DFT results

formula, symmetry, system, method, remark, result
"amorphous SiO2 with a methylated surface, used as a model of SiOCH, having 2.8 Si-CH3 and 1.4 OH per square nanometer", -, "reaction O-H* + SiMe2(nBu)(NMe2) → O-SiMe2(nBu)* + HNMe2 (SiMe2(nBu)(NMe2) = butyl(dimethylamino)dimethylsilane), in-plane cell area 1.45 nm², pressure of the gas 10 Pa", transition-state theory on HSE06-D3(BJ)//r2SCAN+rVV10, r2SCAN+rVV10 missed its lab check on sticking probabilities; one patch of a glass that a learned potential made; the slab may have a lower form, "Ea(from adsorbed state, 250 °C) in the Arrhenius rate law 0.68 eV; base-10 logarithm of the unimolecular rate constant from the adsorbed state in s⁻¹ at 250 °C 4.8; log10 of the reverse rate constant in s⁻¹ at 250 °C -1.7; log10 of the reactive uptake coefficient at 250 °C -4.3"
reaction AlH(N(CH3)3)* → Al(N(CH3)3)* + H* on Al-terminated γ-TiAl(110), -, -, RPBE//rev-vdW-DF2, -, activation energy (Ea) relative to the adsorbed reactant state 0.32 eV
amorphous 4:1:1 indium-gallium-zinc oxide, -, "In atom (bonded to 5 O; 3.91 Å from the defect) at an O vacancy holding one H (charge +1; as H on metal; the missing O was bonded to 3 In and 1 Ga; nearest metals In at 2.2 Å, In at 2.2 Å, In at 2.3 Å, Ga at 2.4 Å and In at 3.1 Å)", r2SCAN meta-GGA, "such values missed their lab check, which had only other elements; a learned potential made the glass", quadrupole coupling constant C_Q of ¹¹⁵In -81 MHz; asymmetry ηQ of the quadrupole coupling tensor 0.32
HN(CH3)2 surface species on a CoSi2(111) slab with silicon termination, -, -, r2SCAN+rVV10//rev-vdW-DF2, the same calculation in rev-vdW-DF2 missed its lab check, "binding energy to the surface (negative if bound) -1.45 eV; formation energy relative to CH4(g), NH3(g) and H2(g) 0.67 eV"
clean Cu(111), -, "reaction Hf(NMe2)4 → C8H23HfN4* + H* (by C-H scission; Hf(NMe2)4 = tetrakis(dimethylamido)hafnium) at a full inhibitor layer of 3-hexyne (bound by hexyne → C6H9* + ½ H2; 2.7 per nm²), less one molecule per cell,, in-plane cell area 1.48 nm², pressure of the gas 10 Pa", transition-state theory on r2SCAN+rVV10, "not checked against measurements; an unconfirmed saddle; assumes that the H is carried off; the inhibitors move aside, over an unknown barrier; with estimated vibrations", "common logarithm of the net per-site reaction rate in s⁻¹ at 150 °C, competition from other reactions ignored -7.6; common logarithm of the net per-site reaction rate in s⁻¹ at 250 °C, competition from other reactions ignored -7.2; common logarithm of the net per-site reaction rate in s⁻¹ at 350 °C, competition from other reactions ignored -6.9"
amorphous 3:1:1 indium-gallium-zinc oxide, -, "In atom (bonded to 6 O; 3.07 Å from the defect) at interstitial H (charge -1; as a hydroxyl; nearest metals In at 2.5 Å, Zn at 2.7 Å, In at 2.7 Å, In at 2.8 Å and In at 3.1 Å)", r2SCAN meta-GGA, "not checked against measurements; a learned potential made the glass; it may ionize in a larger cell; metals trap two of the electrons, and in HSE06 such forms are almost never as stable as charge +1; includes a lasting rearrangement of the glass; without the cell's charged background, about 0.2 eV higher per unit of positive charge; with the core hole its sign may differ", "initial-state In 1s core-level binding energy shift relative to the In average in the defect-free film -0.13 eV; initial-state contribution to the In 1s binding energy shift, referenced to the same atom with no defect present 0.15 eV"
InGaZnO4, P2/m, "O self-interstitial, ordered cations, spin moment of 1 μB in the -1 charge state and 0 μB in the -2 charge state", DD-r2SCAN, one charge is never the lowest (negative U), "ΔQ in the one-dimensional configuration coordinate diagram (-1/-2) 4.44 amu^½ Å; largest atom displacement on changing charge state, -1/-2 0.47 Å"
amorphous Si36O75H6 cell representing SiO2 with one OH per six silicon atoms, -, "reaction Si-OH + HCl → Si-Cl + H2O of one molecule with one Si-OH bond, at a representative 1.62 Å Si–O bond, with the attacked Si coordinated by 4 O, and the leaving O by 1 H and 1 Si at 114° to that bond", transition-state theory on r2SCAN+rVV10, not checked against measurements; the glass is a bond-switching model; the highest of 2 saddles; no tunnelling or back reaction, "log10 prefactor (s⁻¹, incl. ZPE term, 900 °C) 12.0"
antipolar orthorhombic (Pbca) HfO2 with Nd on 6.25% of the cation sites and compensating vacancies on 1.56% of the O sites, -, "stress-free, one quasi-random Hf30Nd2O63 cell", r2SCAN+rVV10, not checked against measurements, smallest pseudocubic lattice constant 5.034 Å; middle pseudocubic lattice parameter 5.084 Å; longest pseudocubic lattice constant 5.244 Å
gas-phase dissociative electron attachment e⁻ + GeH2(SMe2) → GeH(SMe2) + H⁻, -, -, ωB97M-V//ωB97X-D3(BJ), not checked against measurements, thermochemical onset at 0 K 2.22 eV
"HfO2:Sr (monoclinic P21/c, Sr = 6.25% of cations, compensating V_O = 3.12% of O sites, adjacent cation planes ⊥ polar-phase b filled sequentially with Sr)", -, "Hf30Sr2O62 supercell, zero stress", r2SCAN meta-GGA, not checked against measurements, energy referenced to the polar Pca21 structure -36.8 meV per formula unit
tetragonal P42/nmc ZrO2 co-doped with La on 3.12% of cation sites and F on 1.56% of anion sites, -, "fully relaxed, single Zr31LaO63F SQS", HSE06 hybrid DFT, not checked against measurements, calculated energy band gap (counting any defect levels) 5.68 eV
surface decomposition of SiF2N(CH3)2* to SiFN(CH3)2* + F* on the Si termination of tetragonal-phase MoSi2(112), -, -, harmonic transition-state theory on RPBE//rev-vdW-DF2, the surface itself rearranges, log10 of the backward rate constant in site⁻¹ s⁻¹ at 300 °C and unit coverages 8.2
the gas-phase dissociation GaMe(hfac)⁻ → GaMe + hfac⁻, -, hfac: hexafluoroacetylacetonato, ωB97M-V//ωB97X-D3(BJ), not checked against measurements; a ground state's spin is unsure, fragmentation energy at 0 K 0.84 eV
C2H6(ads) → C2H5(ads) + H(ads) on Al3Sc(111) with mixed Al/Sc termination, -, -, rev-vdW-DF2, this method missed its lab check, activation energy (Ea) relative to the adsorbed reactant state 1.32 eV; TS energy vs. gas-phase reactant 1.02 eV
Si0.75Ge0.25(001)/SiO2 interface with Si0.75Ge0.25 pseudomorphically strained to Si, -, "Si dangling bond (backed by two Si and one Ge, a model of the Pb1 centre) near the interface, 1.0 Å into the Si0.75Ge0.25 from interface 1, total charge 0, reaction: Si-H + H2O → Si-OH + H2", r2SCAN meta-GGA, one path at one site in one model; the products have a lower arrangement; only H's modes are counted; not checked against measurements, "ZPE correction to the forward barrier (H) -0.141 eV; ΔZPE of the forward barrier for D -0.100 eV; zero-point shift of the backward barrier, protium -0.034 eV; zero-point vibrational energy correction to the reverse activation barrier, deuterium isotope -0.024 eV; ZPE correction to ΔE_rxn with ordinary hydrogen (protium) -0.107 eV; zero-point vibrational energy (ZPVE) correction to the energy of reaction, deuterium case -0.076 eV"
monoclinic HfO2 with a (310) twin boundary, -, -, r2SCAN meta-GGA, not checked against measurements, single-crystal cleavage work parallel to the boundary planes 4.73 J/m²
"dissociative electron ionisation of an isolated HfF2 molecule giving neutral HfF, F⁺ and 2 outgoing electrons", -, -, CCSD(T)//ωB97X-D3(BJ), not checked against measurements; the spin-orbit correction may lower a closed shell slightly too much, thermochemical onset at 0 K 24.13 eV
gaseous ZnCl2(NMe3), -, name: dichloro(trimethylamine)zinc, binary-encounter-Bethe (BEB) theory on Hartree-Fock orbitals with an ωB97M-V threshold, not checked against measurements, "rate coefficient for ionization by electron impact (Maxwell–Boltzmann distribution, k_BT_e = 2 eV) 4.4e-16 m³/s; rate coefficient for ionization by electron impact (Maxwell–Boltzmann distribution, k_BT_e = 3 eV) 3.7e-15 m³/s; rate coefficient for ionization by electron impact (Maxwell–Boltzmann distribution, k_BT_e = 5 eV) 2.4e-14 m³/s; rate coefficient for ionization by electron impact (Maxwell–Boltzmann distribution, k_BT_e = 10 eV) 1.3e-13 m³/s"
"NH2/NH-terminated amorphous Si3N4 (4.3 NH2/nm², 4.3 NH/nm²)", -, "tetrakis(dimethylamido)titanium adsorbed on a full inhibitor layer of acetic acid (bound by AcOH + NH2* → C2H3O2* + NH3; 4.3 per nm²), less one molecule per cell,, in-plane cell area 1.16 nm², pressure of the gas 10 Pa", transition-state theory on r2SCAN+rVV10, not checked against measurements; one patch of a glass that a learned potential made; the slab has a lower form; with estimated vibrations, "log10(equilibrium coverage) of the molecularly adsorbed species at 250 °C, as a fraction of sites and with reactions neglected -7.3"
BeTe, F-43m, "glide on (111) with slip vector 1/2[1-10], shuffle-type slip plane", r2SCAN meta-GGA, -, magnitude of the slip displacement vector 4.001 Å
gaseous Sc(SH)2⁻, -, "singlet, anion of: bis(sulfanyl)scandium", B2GP-PLYP-D3(BJ)//ωB97X-D3(BJ), -, Eel(S = 1) − Eel(S = 0) 0.51 eV
CCC* ⟶ C2* + C* dissociation on the Si-terminated (111) facet of TiSi2 (C54 phase), -, -, optB88-vdW//rev-vdW-DF2, the same calculation in rev-vdW-DF2 missed its lab check; the surface itself rearranges, activation energy (Ea) relative to the adsorbed reactant state 1.16 eV
Au, Fm-3m, "coherent twin boundary on (111), under 3% compressive strain along the plane's normal, counting the work against that constant stress", r2SCAN meta-GGA, not checked against measurements, planar fault energy 31.7 mJ/m²